r2SCAN with HSE06 band edges run on indium gallium zinc oxide [#160], Pt(Zn) finished: zero phonon line (electron capture at charge +2) = 1.59 eV, relaxation energy (electron capture at charge +2) = 0.99 eV, mean phonon energy (electron capture at charge +2) = 52 meV, classical barrier to nonradiative capture (electron capture at charge +2) = 0.09 eV
DFT-HSE06 run on stannite copper cadmium tin sulfide, Sn(Cu) (remark: further charges may be stable) finished: transition level above valence band (+3/+2) = 0.04 eV, transition level below conduction band (+3/+2) = 1.16 eV, transition level above valence band (+2/+1) = 0.11 eV, transition level below conduction band (+2/+1) = 1.10 eV, transition level above valence band (+1/0) = 1.20 eV, transition level below conduction band (+1/0) = 0.01 eV
DFT-r2SCAN run on La2Cu2Si [C2/m] finished: field gradient Vzz (Si) = 1.11 ×10²¹ V/m², field gradient's asymmetry (Si) = 0.22
r2SCAN+rVV10 run on In4AsP3 [P-43m], neutral In vacancy, In-rich (remark: ends as As on In's site beside a vacancy of As) finished: formation energy = 3.8 eV
DFT-r2SCAN run on Au2 Pd1 [#12] finished: lowest plasmon = 23.00 eV, width of hyperbolic range = 0.00 eV
DFT-r2SCAN run on SrCuSi4O10 [P4/ncc], at 300 K finished: four phonon percent of heat carrying phonons scattering = 13, tunnelling percent of conductivity = 39
DFT-r2SCAN run on GdOsIrSi2 [I-4m2] finished: field gradient Vzz (Os) = 6.16 ×10²¹ V/m², field gradient's asymmetry (Os) = 0.00
r2SCAN + SOC run on Fe1 Ga1 N1 Ni2 [#123] finished: magnetic anisotropy constant = -0.84 MJ/m³, magnetic anisotropy energy = -0.28 meV per magnetic atom